Simulation summary

DFT (PBE) predicts that Ir5Ge2Si3 (P4/mmm) (on the lattice of Co5Ge2Si3) has a theoretical band gap Eg of 0.00 eV.